Simulation summary

| Compound | Symmetry | System | Method | Remark | Result |
|---|---|---|---|---|---|
| ordered RuGe0.5Si0.5 | No. 123 | biaxial ε_∥ = +1%, (110) plane | GGA-PBE | - | N(E) within ~0.2 eV of E_F 0.175 states/eV per atom; energy relative to the unstrained structure 2.658 meV atom⁻¹; average of the two in-plane principal stresses (tension taken as positive) 3.017 GPa |
| C4NbSi3 | No. 156 | - | GFN1-xTB (tight binding) | - | N(E) within ~0.2 eV of E_F 0.567 states/eV per atom |
| ReS2Te2V | No. 187 | biaxial ε_∥ = +1%, (0001) plane | PBE+D3(BJ) | - | N(E) within ~0.2 eV of E_F 0.579 states/eV per atom; energy relative to the unstrained structure 2.299 meV atom⁻¹; average of the two in-plane principal stresses (tension taken as positive) 1.946 GPa |
| MoN2Ta | No. 156 | +1% axial strain in the [0001] direction | r²SCAN | - | N(E) within ~0.2 eV of E_F 0.310 states/eV per atom |
| CGaTa2 MAX phase | - | - | GGA-PBEsol | - | N(E) within ~0.2 eV of E_F 0.390 states/eV per atom |
| Pt2AgZn | Pmmm | +1% biaxial strain in the (100) plane | GGA-PBEsol | - | N(E) within ~0.2 eV of E_F 0.355 states/eV per atom; Fermi-surface average of v_F 7.813 10⁵ m/s; energy relative to the unstrained structure 2.692 meV atom⁻¹; average of the two in-plane principal stresses (tension taken as positive) 2.790 GPa |
| SnGe2Si5 | P3m1 | - | DFT-LDA | - | N(E) within ~0.2 eV of E_F 0.120 states/eV per atom |
| ordered FeS0.5Te0.5 | - | freestanding sheet, uniaxial strain of +4.8% in the sheet plane, transverse to the shortest primitive vector | MS2 | - | N(E) within ~0.2 eV of E_F 0.652 states/eV per atom |
| gallium nitride | No. 225 | at the lattice parameters of ScN | DFT-LDA | doubtful | N(E) within ~0.2 eV of E_F 0.092 states/eV per atom |
| AuBiSeTe | No. 160 | - | PBE+D3(BJ) | doubtful | N(E) within ~0.2 eV of E_F 0.037 states/eV per atom |
| CoGe2PdPt2Si2 | No. 107 | biaxial ε_∥ = +1.5%, (001) plane | GGA-PBEsol | - | N(E) within ~0.2 eV of E_F 0.220 states/eV per atom; energy relative to the unstrained structure 5.126 meV atom⁻¹; average of the two in-plane principal stresses (tension taken as positive) 3.850 GPa |
| MoS4Zr | No. 187 | +1.6% axial strain in the [0001] direction | PBE+D3(BJ) | doubtful | N(E) within ~0.2 eV of E_F 0.163 states/eV per atom |
| AgAuPbPd | No. 166 | external pressure of 5 GPa | GGA-PBE | - | N(E) within ~0.2 eV of E_F 0.319 states/eV per atom |
| CaCu2Ge2 | No. 139 | - | GGA-PBE | - | N(E) within ~0.2 eV of E_F 0.320 states/eV per atom |
| ordered NiGe0.5Si0.5 | No. 31 | -1% axial strain in the [100] direction | GGA-PBE | - | N(E) within ~0.2 eV of E_F 0.282 states/eV per atom; energy relative to the unstrained structure 0.406 meV atom⁻¹; tension-positive uniaxial stress -0.880 GPa |
| 3C-silver | - | - | GGA-PBE | - | N(E) within ~0.2 eV of E_F 0.275 states/eV per atom; Fermi-surface average of v_F 13.92 10⁵ m/s |
| CoNiTe2 | P-3m1 | at 5 GPa | DFT-LDA | - | N(E) within ~0.2 eV of E_F 0.747 states/eV per atom; Fermi-surface average of v_F 3.461 10⁵ m/s |
| AgAl2Cu | No. 187 | biaxial ε_∥ = +1%, (10-10) plane | BLYP | - | N(E) within ~0.2 eV of E_F 0.251 states/eV per atom |
| CGe3 | No. 187 | - | GGA-PBE | doubtful | N(E) within ~0.2 eV of E_F 0.247 states/eV per atom |
| PdCo2 | P-3m1 | - | DFT-LDA | - | N(E) within ~0.2 eV of E_F 0.902 states/eV per atom; Fermi-surface average of v_F 3.670 10⁵ m/s; spin polarization near the Fermi level -61.07 %; maximum site-projected spin moment 1.833 μ_B |
| BrCuMgSb | No. 123 | - | PBEsol+D3(BJ) | - | N(E) within ~0.2 eV of E_F 0.606 states/eV per atom; Fermi-surface average of v_F 4.417 10⁵ m/s |
| CuTa | No. 166 | - | WC | - | N(E) within ~0.2 eV of E_F 0.780 states/eV per atom |
| As2Ba2Mn3O2 | No. 119 | -2% axial strain in the [110] direction | GGA-PBEsol | - | N(E) within ~0.2 eV of E_F 0.420 states/eV per atom; maximum site-projected spin moment 3.265 μ_B; energy relative to the unstrained structure 2.029 meV atom⁻¹; tension-positive uniaxial stress -1.754 GPa |
| CoCu2Pt | No. 10 | - | WC | - | N(E) within ~0.2 eV of E_F 0.992 states/eV per atom; Fermi-surface average of v_F 2.803 10⁵ m/s; spin polarization near the Fermi level -56.44 %; maximum site-projected spin moment 1.705 μ_B |